| compound | space group | method | maximum local moment m_max [μB] | volume magnetization μ_0M [T] | energy of the lowest non-ferromagnetic order relative to the ferromagnetic state [meV per magnetic atom] |
|---|---|---|---|---|---|
| Ba2UHfO6 | Fm-3m | r2SCAN | 1.62 | 0.14 | 0.0 |